When solid Al2(C11H23NO3)2(Me)2 (C11H23NO3 has SMILES COCCN(CC(C)(C)[O-])CC(C)(C)[O-]) (molecular crystal, space group P-1, 1 formula unit per primitive cell) is calculated with PBE0-D4//rev-vdW-DF2 (remark: the same calculation in rev-vdW-DF2 missed its lab check on differences between like compounds; melting and decomposition are ignored; this method overstates metal-organics' vapor pressures, on average over tenfold), the log10 of the vapor pressure in Pa (25 °C) is -5.5, the log10 of the vapor pressure in Pa (200 °C) is 4.1, the log10 of the vapor pressure in Pa (250 °C) is 5.7, the log10 of the vapor pressure in Pa (300 °C) is 7.0 and the sublimation temperature at a vapor pressure of 1 Torr is 421 K.